First-principles data

Cr6N (space group P-31m) by DFT-PBEsol -> compression modulus 278 GPa
InLa2Zn3Al4 (space group P-4m2) by DFT-PBEsol -> theoretical electronic band gap 0.00 eV